Calculated properties

At the r2SCAN level, AsP2 (Cmc21) shows an E_f of 0.04 eV per atom.
At the PBEsol level, triclinic As₂Cu₂₅Se₁₀ (P1, No. 1) shows a total magnetic moment per atom of 0.00 μ_B/atom.
At the r2SCAN+rVV10 level, cubic PtSn (Pm3̄m, No. 221) shows a total magnetic moment per atom of 0.00 μ_B/atom.
At the r2SCAN level, monoclinic C₄Sr₃Te (C2/m, No. 12) (remark: or more) shows a mh* along the heaviest direction of 50 m_0.
According to r2SCAN, rhombohedral C₃Cr₄N (R3m, No. 160) has a volume per atom of 8.3 Å³ per atom.
At the r2SCAN+U+rVV10 level, monoclinic CuO₄Re(120) (P2/c, No. 13) shows a surface formation energy of 0.54 J/m².
According to r2SCAN+D4, triclinic HO₃Sb (P1̄, No. 2) has a volume per atom of 11.2 Å³ per atom.
At the r2SCAN+rVV10 level, the (0001) surface of K2Bi(BO3)(CO3) (R-3m) (against: Si) shows a semi-local DFT ionization potential (IP) of 4.14 eV and a semilocal EA of 0.53 eV.
At the r2SCAN level, rhombohedral Al₄Nd₃O₁₂Y(101̄4) (R3̄c, No. 167) shows a surface formation energy of 1.72 J/m².
According to PBEsol, at the excited state's structure, monoclinic Al₇Ca₂Gd₄NO₂₃Si₃ (C2, No. 5) has a Ce³⁺ 5d level depth below the CBM of 0.59 eV.
According to r2SCAN, from the Fermi surface, B2 IrLu has an average plasma frequency of 3.94 eV.
According to HSE06, tetragonal CaCdN₄Si₂ (I4̄, No. 82) has a theoretical VBM–CBM gap of 3.46 eV.